Simulation summary

formula & symmetry & theory & result \\
\hline
BaSr$_6$Mg$_6$ & No. 71 & r²SCAN & unscreened Drude plasma energy 2.90 eV; smallest eigenvalue of the unscreened plasma frequency tensor 2.78 eV; lowest plasmon excitation energy 8.45 eV; LSPR quality factor −ε′/ε″ (λ = 633 nm) 1.3; α$_s$ (opaque sample) 27 %; T$_{lum}$ (film thickness 10 nm) 52 % \\
Ni2RhSb6 & P-31m & r²SCAN & unscreened Drude plasma energy 3.34 eV; smallest eigenvalue of the unscreened plasma frequency tensor 2.76 eV; lowest plasmon excitation energy 16.49 eV; α$_s$ (opaque sample) 39 %; T$_{lum}$ (film thickness 10 nm) 9 %; width of the photon-energy range with hyperbolic dispersion 0.00 eV \\
InSn$_2$ & No. 139 & r²SCAN & unscreened Drude plasma energy 9.71 eV; smallest eigenvalue of the unscreened plasma frequency tensor 9.35 eV; lowest plasmon excitation energy 12.47 eV; LSPR quality factor −ε′/ε″ (λ = 633 nm) 1.5; α$_s$ (opaque sample) 13 %; T$_{lum}$ (film thickness 10 nm) 11 % \\
CaNi5P2 & Immm & r²SCAN & unscreened Drude plasma energy 3.22 eV; smallest eigenvalue of the unscreened plasma frequency tensor 3.06 eV; LSPR quality factor −ε′/ε″ (λ = 633 nm) 0.29; α$_s$ (opaque sample) 42 %; T$_{lum}$ (film thickness 10 nm) 32 %; average interband ε₂ between 800 and 2500 nm 36 \\
LuZrSb & I4/mmm & r²SCAN & unscreened Drude plasma energy 3.56 eV; smallest eigenvalue of the unscreened plasma frequency tensor 2.87 eV; lowest plasmon excitation energy 16.28 eV; α$_s$ (opaque sample) 50 %; T$_{lum}$ (film thickness 10 nm) 33 %; width of the photon-energy range with hyperbolic dispersion 0.00 eV \\
NbWIr$_6$ & No. 123 & r²SCAN & unscreened Drude plasma energy 5.61 eV; lowest plasmon excitation energy 13.92 eV; α$_s$ (opaque sample) 37 %; T$_{lum}$ (film thickness 10 nm) 8 %; width of the photon-energy range with hyperbolic dispersion 0.00 eV; average interband ε₂ between 800 and 2500 nm 34 \\
Zr3NiRhAuAl3 & P-6 & r²SCAN & unscreened Drude plasma energy 2.94 eV; smallest eigenvalue of the unscreened plasma frequency tensor 0.75 eV; lowest plasmon excitation energy 15.95 eV; α$_s$ (opaque sample) 43 %; T$_{lum}$ (film thickness 10 nm) 19 %; width of the photon-energy range with hyperbolic dispersion 0.24 eV \\
Ti5Pt3O & P63/mcm & r²SCAN & unscreened Drude plasma energy 2.73 eV; smallest eigenvalue of the unscreened plasma frequency tensor 2.17 eV; lowest plasmon excitation energy 12.06 eV; LSPR quality factor −ε′/ε″ (λ = 633 nm) 0.02; α$_s$ (opaque sample) 43 %; T$_{lum}$ (film thickness 10 nm) 23 % \\